Simulation summary

Ta2Ru3 (space group P-1, triclinic) by DFT-r2SCAN => bulk modulus B 273 GPa
Ca8La2SmO9 (space group Cmmm, orthorhombic) by r2SCAN0 (remark: 4f levels left out) => calculated E_g 0.00 eV
(110)-oriented MnFeSn surface (space group Pnma, orthorhombic) by DFT-r2SCAN => work function Φ 4.24 eV
Sr8Ni4O15 (space group Pmmm, orthorhombic) by r2SCAN+U => bulk modulus B 113 GPa
(100)-oriented FeIr2Be surface (space group Fm-3m, cubic) by DFT-r2SCAN => surface energy per unit area 2.85 J m⁻²
(103)-oriented BaFe2Ge2 surface (space group I4/mmm, tetragonal) by DFT-r2SCAN => work function Φ 3.51 eV
Mg2HgNi3O6 (space group R-3m, rhombohedral) by r2SCAN+U => V/N 10.3 Å³/atom
Bi4Te5 (space group R3m) by r2SCAN+rVV10 => net magnetization 0.00 Bohr magnetons per atom